Computed values

one additional H atom incorporated in an amorphous Ti37Al27C36 matrix (in one cell, at the highest saddle of the easiest endless path, with nearby atoms Al 1.78, Ti 1.89, Ti 2.19 Å away) was studied in r²SCAN (remark: a learned potential made the glass), where its imaginary vibrational frequency of H in the fixed host (lowest of three modes) equals 331 cm⁻¹, its intermediate of the three vibrational eigenfrequencies of the H atom in a static host equals 878 1/cm and its vibrational frequency ν_max of H (highest of 3 modes, fixed host) equals 1389 1/cm.

one additional H atom incorporated in an amorphous Ti35Al15N50 matrix (in one cell, at the highest saddle of the easiest endless path, with nearby atoms Ti 1.73, Ti 1.84, N 2.23 Å away) was studied in r²SCAN (remark: a learned potential made the glass), where its imaginary vibrational frequency of H in the fixed host (lowest of three modes) equals 459 cm⁻¹, its intermediate of the three vibrational eigenfrequencies of the H atom in a static host equals 1224 1/cm and its vibrational frequency ν_max of H (highest of 3 modes, fixed host) equals 1731 1/cm.

an extra H atom in amorphous WN (in one cell, at the highest saddle of the easiest endless path, with nearby atoms N 1.42, W 1.83, W 2.03 Å away) was studied in r²SCAN (remark: a learned potential made the glass), where its imaginary vibrational frequency of H in the fixed host (lowest of three modes) equals 1024 cm⁻¹, its intermediate of the three vibrational eigenfrequencies of the H atom in a static host equals 649 1/cm and its vibrational frequency ν_max of H (highest of 3 modes, fixed host) equals 1606 1/cm.

an extra H atom in amorphous TiN (in one cell, at the highest saddle of the easiest endless path, with nearby atoms N 1.31, N 1.37, Ti 2.07, Ti 2.13, Ti 2.36, Ti 2.54, Ti 2.58 Å away) was studied in r²SCAN (remark: a learned potential made the glass), where its imaginary vibrational frequency of H in the fixed host (lowest of three modes) equals 1453 cm⁻¹, its intermediate of the three vibrational eigenfrequencies of the H atom in a static host equals 1224 1/cm and its vibrational frequency ν_max of H (highest of 3 modes, fixed host) equals 1274 1/cm.

one additional H atom incorporated in an amorphous Ru50Ta50 matrix (single supercell, highest TS on the easiest percolation path, d(Ta) = 1.83, 1.85, 1.88 Å) was studied in r²SCAN (remark: a learned potential made the glass), where its imaginary vibrational frequency of H in the fixed host (lowest of three modes) equals 714 cm⁻¹, its intermediate of the three vibrational eigenfrequencies of the H atom in a static host equals 1619 1/cm and its vibrational frequency ν_max of H (highest of 3 modes, fixed host) equals 1791 1/cm.